Calculated properties

Zn5MgSr6 (space group Cmmm)
functional: DFT-r2SCAN
shortest Sr–Zn bond length: 3.33 Å
shortest Sr–Mg bond length: 3.47 Å

MoTaMg2O6 (space group R3)
functional: r²SCAN+U
electron band mass: 4.60 m_e

AuBiS2 (space group Pm)
functional: r²SCAN+rVV10
energy separation between the two highest valence bands: 0.10 eV

Ga2CuRhLa (space group P4/nmm)
functional: DFT-r2SCAN
elastic constant C11: 173 GPa
elastic constant C12: 63.8 GPa
elastic constant C13: 80.3 GPa
elastic constant C33: 133 GPa
elastic constant C44: 46.8 GPa
elastic constant C66: 48.2 GPa

NH4Co(HCO2)Cl2 (space group C2/c)
functional: r²SCAN+U+rVV10
density-of-states mass of conduction electrons: 16 m_e
effective density of states in the conduction band at 300 K: 1.7e+21 cm⁻³
E(next same-spin CB) − E(lowest CB): 0.78 eV
valence-band hole effective mass: 3.9 m_e
hole density-of-states effective mass: 5.2 m_e
N_V (300 K): 3e+20 cm⁻³

Ba4Hf3TiO12 (space group Amm2)
functional: DFT-r2SCAN
V_zz(Ti): -5.03 ×10²¹ V/m²
EFG asymmetry parameter η at the Ti site: 0.57
Ti NQCC (absolute value): 30.1 MHz
highest-frequency Ti NQR line: 6.23 MHz

Au5Pd5Sc2 (space group C2/m)
functional: DFT-r2SCAN
real part of the relative permittivity at 633 nm: 2.1
imaginary part of the dielectric function at 633 nm: 23

MnY2Si (space group Amm2)
functional: DFT-r2SCAN
absorptive part of the interband relative permittivity at 0.5 eV: 13
absorptive part of the interband relative permittivity at 0.75 eV: 18
absorptive part of the interband relative permittivity at 1 eV: 25
absorptive part of the interband relative permittivity at 1.25 eV: 23
absorptive part of the interband relative permittivity at 1.5 eV: 19
absorptive part of the interband relative permittivity at 2 eV: 18

Sc5AsS5 (space group C2/m)
functional: DFT-r2SCAN
unscreened Drude plasma energy: 3.69 eV
smallest principal Drude plasma energy ħω_p: 3.18 eV
lowest bulk plasmon energy: 1.48 eV
optical transparency window width ΔE above the plasmon: 0.00 eV
absorptance averaged over the solar spectrum in the opaque limit: 64 %
visible light transmission (VLT) through a 10 nm film: 75 %

Mo7Ta (space group Cmmm)
functional: DFT-r2SCAN
color coordinate L*: 81
a* value: 0.00
CIELAB b* (+ yellow, − blue): -1
CIELAB chroma C*: 1

PdTlLiO4 (space group Imma)
functional: r²SCAN with spin–orbit coupling
spin-orbit-induced spin splitting in the valence band: 0.00 meV
spin-splitting coefficient α_VB: 0.00 eV Å
spin splitting Δ_CB: 0.00 meV
SOC-induced spin-splitting parameter α (conduction band): 0.00 eV Å

Na2CuPd2O6 (space group C2/m)
functional: r²SCAN+U
net magnetic moment μ: 0.00 μB per atom

Sn5Ni5Zr4Sc (space group R3m)
functional: DFT-r2SCAN
formation energy from the elements: -0.73 eV per atom

C13H15O4P (space group P2_1)
functional: r²SCAN+rVV10 shifted to the HSE06 gap
E_onset (direct absorption, α = 1/μm): 3.87 eV
calculated absorption threshold measured from the band-gap energy: 0.04 eV
E_onset (direct absorption, α = 10/μm): 3.90 eV
α_dir(589 nm): 0.00 per μm
limiting efficiency of a 0.5-micrometre-thick solar cell based on the direct absorption spectrum: 0.1 %

C20H14F2N2 (space group P2_1/c)
functional: r²SCAN+rVV10
formation energy from the elements: -0.07 eV per atom

Pd3CaS4 (space group Pm-3n)
functional: DFT-r2SCAN
Ca 3d contribution to N(E_F) in states per eV per Ca atom: 0.010
Pd 4d contribution to N(E_F) in states per eV per Pd atom: 0.035
S 3p contribution to N(E_F) in states per eV per S atom: 0.044